Calculated properties

- α-cristobalite SiO₂(101) with a surface chlorine density of 4.9 nm⁻², etch step (*O)3SiCl + HF(g) + HF(g) → (*O)3SiF + HCl(g) + HF(g) (HF replacing Cl, with a second HF as the proton's relay), periodic slab with a lateral area of 1.63 nm²: r2SCAN+rVV10 E_HOMO − E_vac of the slab (after the step, any gaseous product desorbed) -8.61 eV, slab LUMO energy vs. vacuum after reaction, with any gas-phase product removed -1.83 eV, outward dipole difference per cell, μ_final − μ_initial, between the surfaces after and before the step, with any gaseous product desorbed -0.05 e Å
- dimerized Si(100)-(2×1) with one terminal Si-Cl bond per dimer atom, etch step (*Si)2SiCl2 + H2O(g) → (*Si)SiCl2(OH) + *SiH (H2O breaking the Si-Si back bond; once the site has reacted with 1 Cl2), periodic slab with a lateral area of 1.18 nm²: r2SCAN+rVV10 (remark: includes the strain of a crowded layer; its k-points omit Γ, so the gap may be too wide) energy of the highest occupied state of the initial slab, referenced to vacuum -6.17 eV, E_LUMO (slab, before reaction, vs. vacuum) -4.55 eV